DFT results

(2×1)-O phase on Mo(110), with half a monolayer of O in threefold hollow sites, recoil ejection of Mo from the surface, kick along the outward normal to the Mo atom, which has 10 Mo-Mo and 2 Mo-O bonds to the surface and lies 1.12 Å below the highest atom, 1.12 nm² cell at 0 K, one trajectory after a recoil of 11.75 eV | r2SCAN molecular dynamics | Mo rise (t = 104.78 fs) 3.51 angstrom | Mo rise (t = 131.78 fs) 4.01 angstrom | Mo rise (t = 164.77 fs) 4.51 angstrom | Mo rise (t = 203.77 fs) 5.01 angstrom